Simulation summary

* trigonal ZnMg2O3 [No. 164]: r2SCAN+rVV10 magnetization M 0.00 μ_B/atom
* orthorhombic CuHfGe (010) surface [No. 62]: RPA, on RPBE's structures CO adsorption energy (RPA) -1.65 eV